Calculated properties

At the PBEsol level, a Mn dopant on a Mo site (15-fold site) in Mo4Ni3 (space group Cmmm) (1/16 substitution) shows a substitutional energy of 0.32 eV.
At the PET-MAD-S 1.6 (machine-learned potential) level, a P dopant on a C site in HfRu3C (space group Pm-3m) (1/8 substitution) shows a substitutional energy of 0.66 eV.
According to r2SCAN, a Zn dopant on an Al site in Ag2CuAl (space group P4mm) (1/8 substitution) has a substitutional energy of 0.21 eV.
At the PET-MAD-S 1.6 (machine-learned potential) level, a Mg dopant on an Ag site (next to 10 Ag and 2 Sn) in Ag5Sn (space group R32) (1/20 substitution) shows a substitutional energy of -0.47 eV.